compound	symmetry	theory	total magnetic moment per atom [Bohr magnetons per atom]
Cs5H23	P3	r²SCAN	0.0
Pb7Th3Si6O25	P1	r²SCAN	0.0
Cs7Au3Sn4	No. 215	PBE	0.0
CeFe2GeC	Cmcm	r²SCAN	0.0
orthorhombic perovskite cesium strontium chloride	-	r²SCAN	0.0
Mn2Co3NiSi2	No. 115	r²SCAN	1.4
caesium cadmium triiodide	No. 166	r2SCAN+rVV10	0.0
CsTaTe3	No. 194	HSEsol	0.0